3C-SiC (No. 216), substitutional phosphorus on the silicon site next to the silicon vacancy (P(Si)–V(Si)), 3C polytype, charge 0, spin 3/2, about Cs symmetry, nucleus: Si with 4 C at 1.84 to 1.90 Å, 1.84 Å from the atom with the most spin
functional: DD-PBE0 on HSE06 geometries
remark: the isotropic part lacks core polarization
isotropic ²⁹Si hyperfine coupling a: 9.06 MHz
axial ²⁹Si hyperfine coupling b (A∥ = a + 2b): -0.19 MHz